Calculated properties

According to DFT-r2SCAN, TiAlMoNi (space group Cmm2, #35) has a mean bond length at the Al site for 14-fold coordination of 2.808 Å.